Simulation summary

Crystal & Symmetry & Case & Theory & Remark & Isotropic ¹⁷O hyperfine coupling a [MHz] & Axial ¹⁷O hyperfine coupling b (A∥ = a + 2b) [MHz] & Quadrupole coupling eQVzz/h of ¹⁷O [MHz] & Net spin on the atom (in its Voronoi cell) [electrons] \\
\hline
baddeleyite-type HfO$_{2}$ & - & $\mathrm{Mo_{i}}$ center, charge +1, spin 1/2, about C1 symmetry, nucleus: O with 1 Mo at 2.10 Å and 3 Hf at 2.10 to 2.18 Å, 2.1 Å from the atom with the most spin & PBEsol on HSE06 geometries & - & 0.33 & -3.09 & -2.17 & 0.027 \\
alpha-quartz SiO2 & P3221 & interstitial N, charge -2, spin 1/2, about C1 symmetry, nucleus: O with 2 Si at 1.71 to 1.76 Å, part of the defect, 2.14 Å from the atom with the most spin & PBEsol on HSE06 geometries & this charge is never the stable one & -14.5 & -47.8 & 4.39 & 0.286 \\